DFT results

Formula  Case  Method  Remark  d(O_ads–Hf_surf), shortest [Å]  d(H_ads–O_surf), shortest [Å]  d(H_ads–P_surf), shortest [Å]  Adsorption-induced elongation of the molecule's longest-stretched O-H bond [%]  net QTAIM (Bader) charge of the adsorbed species [e]
amorphous HfO$_2$ film surface with an areal OH density of 6.7/nm²  H2O adsorbed on a full inhibitor layer of butylphosphonic acid (bound by BuPO3H2 + OH* → PC4H10O3* + H2O; 3.3 per nm²), simulation cell cross-section 1.19 nm²  r2SCAN+rVV10  includes a rearrangement of the surface; one patch of a glass that a learned potential made  2.22  1.46  2.56  7  -0.01